First-principles data

With HSE06 on r2SCAN+rVV10 geometries, we obtain for a 3-layer stack of MoS2 in AbA BaB AbA stacking (sites lettered from the bottom, anions in capitals) (remark: not checked against measurements) a share of the CBM partial charge density in layer 2 from the bottom of 100 % and a share of the CBM partial charge density in layer 3 from the bottom of 0.00 %. Calculations on SiBr4 on a tetragonal MoSi2(110) surface terminated by both Mo and Si atoms with detailed balance with unit sticking on optB88-vdW//rev-vdW-DF2 (remark: the same calculation in rev-vdW-DF2 missed its lab check on binding energies) yield a log10 of the rate constant for desorption in s⁻¹ at 200 °C of -10.3, a log10 of the rate constant for desorption in s⁻¹ at 300 °C of -5.8 and a log10 of the rate constant for desorption in s⁻¹ at 400 °C of -2.6.